LaRh3Si2 [Imma], r2SCAN structure, axes c < a < b | HSE06 + Boltzmann transport with a constant relaxation time (remark: the same calculation in r2SCAN missed its lab check on Hall coefficients for a constant mean free path; so anisotropic that a polycrystal's value can lie far from the mean) | ordinary R_H (B ∥ a, B → 0, 295 K): 6.86 ×10⁻¹⁰ m³/C | ordinary low-field Hall coefficient R_H for B ∥ b at 295 K (negative for electrons): 25.2 ×10⁻¹⁰ m³/C | low-field ordinary Hall coeff. (295 K, B ∥ c, n-type negative): 25.9 ×10⁻¹⁰ m³/C | ordinary R_H at 295 K (low-field limit, directional average, negative if electron-like): 19.3 ×10⁻¹⁰ m³/C
one Sb atom on free-standing monolayer 1T-HfS2 with two S vacancies, one in each face and as close as they can be | RPBE on r2SCAN+rVV10 geometries (remark: the same calculation in r2SCAN+rVV10 missed its lab check; may not be converged) | depth of the deepest binding site below the free-atom energy (positive if bound): 3.28 eV | E_TS − E_free atom for penetration through the sheet: -1.05 eV | ΔE at the most stable site, relative to an adatom on the defect-free sheet: -3.21 eV | relative energy of the pass-through transition state (zero: adatom on pristine sheet): -0.97 eV
a Ga dangling bond (backed by three N) with added H near the interface of SiO2 on the polar faces of Al0.25Ga0.75N, 0.5 Å into the Al0.25Ga0.75N from interface 1, the metal face, (0001), of Al0.25Ga0.75N against SiO2 | DFT-r2SCAN (remark: one site in one model; a metastable level in HSE06; a lower structure may be missing; a nearby site is lower; a lower state of another sort isn't counted; the same calculation in HSE06 missed its lab check) | E_t − E_v (+1/0), Al0.25Ga0.75N: 0.27 eV
clean Cu(100) single-crystal surface, ordered monolayer of the carboxylic acid C3H6O2 (R-COOH → RCOO* + ½ H2, R = ethyl) | BEEF-vdW on rev-vdW-DF2 geometries (remark: not checked against measurements; a small difference, which magnifies errors) | grafting energy per additional molecule between grafting densities of 3.94 and 4.51 nm⁻² (negative = favourable): -1.1 eV | grafting energy per additional molecule between grafting densities of 4.51 and 5.26 nm⁻² (negative = favourable): -0.6 eV
amorphous Ga-Zn oxide (Ga:Zn = 2:1), Ga atom (bonded to 5 O at 1.86 to 1.97 Å), defect-free, quenched sample 2 | LAK on r2SCAN geometries (remark: such values missed their lab check; a learned potential made the glass) | NQCC C_Q for Ga-71: 15.2 MHz
4H-SiC [No. 186], O_i-C_i associate, 4H polytype, charge +1, Cs symmetry, atom: the defect's C, with 2 C and 1 Si as neighbours | DFT-r2SCAN | Einstein wavenumber ν̃_E in the stiffest direction with the remaining atoms held fixed: 1248 cm⁻¹ | Einstein-oscillator wavenumber ν̃_E for one atom vibrating along its second-stiffest axis in an otherwise rigid lattice: 898 cm⁻¹ | lowest principal Einstein frequency of the atom with the rest of the lattice held fixed: 317 cm⁻¹
ZnInGaO4 [No. 160], Au_Zn defect | DFT-r2SCAN | nearest-neighbor Au-O distance (charge state +2): 2.00 Å | magnitude of the Au displacement from its lattice site for defect charge +2: 0.30 Å | nearest-neighbor Au-O distance (charge state +1): 2.02 Å | magnitude of the Au displacement from its lattice site for defect charge +1: 0.42 Å | nearest-neighbor Au-O distance (charge state 0): 2.07 Å | magnitude of the Au displacement from its lattice site for defect charge 0: 0.08 Å
one Zn atom on defect-free freestanding single-layer GaSe, relaxed adsorption geometry | r2SCAN+rVV10 (remark: this method missed its lab check) | atom–sheet distance, measured from the sheet's mid-plane: 5.32 Å
GaAs [F-43m], slip by 1/2[1-10] on (111), in the shuffle set, under 2% tensile biaxial strain in the plane | LDA on r2SCAN geometries (remark: not checked against measurements) | unstable SFE with both in-plane and out-of-plane relaxation: 1132 mJ/m²
polar orthorhombic (Pca21) HfO2 with Mg on 6.25% of the cation sites and compensating vacancies on 3.12% of the O sites, stress-free, one quasi-random Hf30Mg2O62 cell, single domain, axis 1 the long one and 3 along the polarization as counted from fluorite | DFT-HSE06 (remark: not checked against measurements) | elastic tensor component C44: 83 GPa | elastic tensor component C55: 79 GPa | elastic tensor component C66: 109 GPa
molybdenum-doped β-Ga2O3 (C2/m) at a doping level of 9.5×10²⁰ cm⁻³ (2.5% of the gallium sites), ordered array of neutral impurities, 6 nearest-neighbor O, pure host's r2SCAN lattice, spin-orbit coupling neglected | TASK on r2SCAN geometries (remark: not checked against measurements) | computed mean energy of the second-lowest majority-spin impurity band in the gap (above the valence band edge): 2.86 eV | computed bottom of the second-lowest majority-spin impurity band in the gap (above the valence band edge): 2.85 eV | computed top of the second-lowest majority-spin impurity band in the gap (above the valence band edge): 2.88 eV | filling of the second-lowest majority-spin impurity band in the gap: 100 % | share on Mo of the second-lowest majority-spin impurity band in the gap: 79 % | fraction of the second-lowest majority-spin in-gap impurity band localized on the neighbors of Mo: 15 %
AlSb [F-43m], Sn on Sb's site, charge -1, no free-carrier scattering, 1e20 defects/cm³ | r2SCAN + T-matrix and Boltzmann transport (remark: this method missed its lab check on dopants that give free carriers; the defect's scattering is probably a little low; the change in the bonds probably reaches beyond the atoms calculated) | average rate of phonon scattering by defects at 0.5 THz: 0.0045 ns⁻¹ | average rate of phonon scattering by defects at 1 THz: 0.082 ns⁻¹ | average rate of phonon scattering by defects at 1.5 THz: 1.3 ns⁻¹ | average rate of phonon scattering by defects at 2 THz: 12 ns⁻¹ | average rate of phonon scattering by defects at 3 THz: 12 ns⁻¹
RuAl [No. 221], substrate-free layer, 0.75 nm thick, parallel to the (100) plane, 5 atomic planes, Al termination on each side, ordered F adsorption on the top surface at 5.6 atoms nm⁻² | DFT-r2SCAN | perpendicular offset Δz of F above the highest-lying atom of the film: 1.68 Å | minimum distance between adsorbed F and its nearest Al neighbor: 1.68 Å
bare W(110), one impact of a neutral 35 eV Ar atom, incident along the normal, aimed at a point 0.1 Å from the highest W atom, on a line that passes 0.10 Å from W at the top and 1.48 Å from W 2.1 Å below the top, slab at 0 K | RPBE molecular dynamics (remark: not checked against measurements; one trajectory, not a mean) | kinetic energy of the reflected argon atom: 17.23 eV | fraction of incident energy retained by the reflected Ar: 49.2 %
gaseous AlMe2(NSi2H6)⁺, doublet, cation of: (disilylamido)dimethylaluminium | ωB97X-D3(BJ) | Hirshfeld charge of the aluminum atom: 0.67 e | Hirshfeld charge on each CH3 ligand: -0.07 e | Hirshfeld charge on the disilylamido ligand: 0.48 e | Hirshfeld ρ_s(Al): 0.03 | Hirshfeld spin population on each methyl ligand: 0.03 | Hirshfeld spin population on the disilylamido ligand: 0.91
Si(001)-(2×1)-H surface with the in-plane lattice strained +3.0% from its unstrained value, reaction SiH4(g) + H* → SiH3* + H2(g) (exchange with a surface group; the molecule's Si atom gives one of its own H atoms to the leaving group, and takes the surface's) at a surface Si atom, slab model with a 2.51 nm² lateral cell | ωB97M-V//r2SCAN+rVV10 (remark: not checked against measurements) | energy barrier measured from the adsorbed state: 2.46 eV | TS energy vs. separated reactants: 2.17 eV | backward barrier from the adsorbed products: 2.28 eV | energetic span δE, max(E_j − E_i) with state j after state i, desorption included: 2.46 eV
C2H6(ads) on CoAl(110) with Al/Co termination | rev-vdW-DF2 (remark: this method missed its lab check on binding energies) | harmonic Gibbs free energy of adsorption at 10 Pa and 200 °C: 0.72 eV | harmonic Gibbs free energy of adsorption at 10 Pa and 300 °C: 0.91 eV | harmonic Gibbs free energy of adsorption at 10 Pa and 400 °C: 1.09 eV
CH3NCH adsorbate on Co(0001) | RPBE//rev-vdW-DF2 (remark: the same calculation in rev-vdW-DF2 missed its lab check) | formation energy E_f with respect to gaseous CH4, NH3 and H2: 3.02 eV
gas-phase dissociation c-C5HF7⁺ → C5F7⁺ (SMILES FC1=[C]C(F)(F)C(F)(F)C1(F)F) (rearranged) + H, parent molecule: 1,3,3,4,4,5,5-heptafluorocyclopentene | ωB97M-V//ωB97X-D3(BJ) (remark: not checked against measurements) | energy of dissociation at 0 K: 1.85 eV
free-standing (010) slab of monoclinic (P21/c) Hf0.5Zr0.5O2 with 6 cation layers, 2×1 slab model, Hf and Zr on alternating atomic planes, nothing adsorbed | PBEsol on r2SCAN+rVV10 geometries (remark: not checked against measurements) | surface energy γ (mean of both faces): 1.40 J m⁻² | ΔE_tot w.r.t. the bulk P21/c phase: 385.7 meV per cation | magnitude of the vacuum-level step across the film: 0.02 eV
Ge(100)-(2×1), with one H on each dimer atom, adsorbed product of the step Ge-H* + MoO2Cl2 → Ge-MoO2Cl* + HCl, coverage 0.78 per nm² | r2SCAN on r2SCAN+rVV10 geometries (remark: the product may have lower forms) | adsorbate-induced vacuum level shift relative to the adsorbate-free surface: 0.46 eV
Pt(MeCp)(CH3)3 adsorbed on Si-terminated PtSi(011) (axes b < a < c) | rev-vdW-DF2 | shortest C–Si bond length between adsorbate and surface: 2.10 Å | maximum Pt–C bond distance in the adsorbate: 2.51 Å | maximum C-C bond length within the adsorbate: 1.49 Å
gas-phase dissociation HfCp(NMe2)2⁻ → HfCp(NMe2)⁻ + NMe2 | ωB97M-V//ωB97X-D3(BJ) (remark: not checked against measurements; more diffuse functions might bind the anion more; the ion is at best metastable) | energy of dissociation at 0 K: 3.59 eV
clean Rh(111) single-crystal surface, ordered monolayer of the thiol C18H38S (R-SH → RS* + ½ H2, R = octadecyl), packing density 4.02 molecules/nm², 1 per supercell | optB88-vdW on rev-vdW-DF2 geometries (remark: not checked against measurements) | average reaction energy per adsorbate (uncoated surface and gas as reference, negative = favourable): -4.07 eV